Computed values

[r²SCAN+rVV10] hexagonal Na3P [P63/mmc]: crystallographic density Dx = 1.82 g/cm3, formation energy with respect to competing phases = -173 meV/atom, atomization energy per atom = 2.20 eV atom⁻¹; vs experiment: density 1.74 g/cm³ (hexagonal, calculated density)
[r2SCAN] MnCoNa₂O₄ [P2/m]: crystallographic density Dx = 4.70 g/cm3, atomization energy per atom = 4.46 eV atom⁻¹
[r²SCAN+rVV10] Mg₃La₂Sb₄ [P-3m1]: crystallographic density Dx = 4.90 g/cm3, formation energy with respect to competing phases = 27 meV/atom, atomization energy per atom = 3.71 eV atom⁻¹
[PBE] Cs3Pt3In [C2/m]: crystallographic density Dx = 7.19 g/cm3, formation energy with respect to competing phases = 180 meV/atom, atomization energy per atom = 3.03 eV atom⁻¹, DOS at the Fermi level = 0.41 per eV per atom